First-principles data

With MACE-MPA-0 (machine-learned potential), we obtain for the (100) surface of Pd3Se2 [Cmcm] (7.1 Å film) a surface energy of 0.46 J/m². Calculations on a Cd(Pb) center (8-fold site) in Th₅Pb₄ [P6₃/mcm] (1 out of 16) with DFT-HSE06 yield a density of states within about 0.4 eV of the Fermi level of 0.606 states/eV per atom. Calculations on Hf5Ti3C8 [Cm] with r2SCAN-L yield a density of states within about 0.4 eV of the Fermi level of 0.148 states/eV per atom. Calculations on CoIn(101̄1) [P6/mmm] (10.4 Å thick film) with PET-OMat-S (machine-learned potential) yield a surface energy of 1.14 J/m². Calculations on a Bi(S) center in hexagonal gallium(II) sulfide (1 out of 16) with r2SCAN+D3(BJ) yield a substitution energy of 3.08 eV. With DFT-r2SCAN, we obtain for V substituting for Sc (14-fold site) in Sc4O [C2/c] (1 in 24) a lattice constant a of 6.401 Å, a lattice constant b of 11.37 Å, a lattice constant c of 5.248 Å, a mean distance from the doped site to its 2 nearest neighbours of 2.156 Å and a change in volume per atom of -1.592 %. With PET-MAD-S 1.6+D3(BJ) (machine-learned potential), we obtain for a S(Sn)⁰ center (site 2 of 2) in Zr₂Sn₃S₁₀ [P3̄m1] (45-atom cell, chemical potentials of the pure elements) a formation energy of 3.39 eV. Calculations on a neutral Sn vacancy in anatase-type SnO2 [I41/amd] (30-atom cell, Sn-rich) with SevenNet-0 (machine-learned potential) yield a formation energy of 11.04 eV. Calculations on La₆ZnIn₅(100) [Cmmm] (8.2 Å thick film) with SOGGA (remark: doubtful: it includes the strain energy of another functional's geometry) yield a surface energy of 0.96 J/m². Calculations on La2STe2 [Cmc21] with DFT-PBEsol yield a volume of 32.0 Å³ per atom. With PET-OMAD-S (machine-learned potential), we obtain for In₂AlGa₅P₆Sb₂ [Pm] a volume of 23.5 Å³ per atom. Calculations on an Al(Ge) center in Mo₂GeSi₃ [P4mm] (1 out of 4) with DFT-r2SCAN yield a lattice constant a of 3.223 Å, a lattice constant c of 7.960 Å, a mean distance from the doped site to its 10 nearest neighbours of 2.661 Å and a change in volume per atom of -0.082 %.